DFT results

Compound; Symmetry; System; Functional; Remark; Result
Cd₃Pt₄Hg; I4/mmm, no. 139; lattice fixed to that of Cd₃Pt₄Zn; r²SCAN; -; density of states within about 0.2 eV of the Fermi energy 0.224 states/eV per atom
hexagonal WC; P-6m2; +1.6% uniaxial strain along [0001]; optPBE-vdW; -; "density of states within about 0.2 eV of the Fermi energy 0.138 states/eV per atom; E(ε) − E(0) 6.997 meV atom⁻¹; uniaxial stress σ (positive in tension) 13.14 GPa"
SbAlNP; P222₁, no. 17; -; GGA-PBEsol; without LO-TO splitting; highest-frequency Γ mode without LO–TO splitting 775 cm^-1
MgZn₄Te₅; R3̄m, no. 166; -; mBEEF; -; density of states within about 0.2 eV of the Fermi energy 0.360 states/eV per atom
SnSiP2; I-42d; on the lattice of ZnSiP2; GGA-PBEsol; -; minimum optical phonon frequency ω_min at the Γ point (imaginary modes negative) -128.8 cm^-1
Pb₃S₂Se; Cmcm, no. 63; -; PET-OMAD-S (machine-learned potential); without LO-TO splitting; highest-frequency Γ mode without LO–TO splitting 184 cm^-1
HfTiZr₆Pd₄; I4mm, no. 107; -; GGA-PBEsol; -; V/N 19 Å^3/atom
Ta₂Sn; I4/mmm, no. 139; -; PET-OMAD-S (machine-learned potential); -; formation energy from the elements 0.0 eV/atom
InAl₃P₂Sb₂; Cm, no. 8; -; SevenNet-0 (machine-learned potential); -; V/N 26 Å^3/atom
Sr₂CdO₃; Imm2, no. 44; +2.4% biaxial strain in (001), no Poisson relaxation; SevenNet-l3i5 (machine-learned potential); -; minimum optical phonon frequency ω_min at the Γ point (imaginary modes negative) 88.16 cm^-1
NiPdSn; I4/mmm, no. 139; -; GGA-PBEsol; -; density of states within about 0.2 eV of the Fermi energy 0.686 states/eV per atom
CaBi2SnO6; R3; +1% uniaxial strain along [11-20], other dimensions held; r²SCAN; without LO-TO splitting; highest-frequency Γ mode without LO–TO splitting 616 cm^-1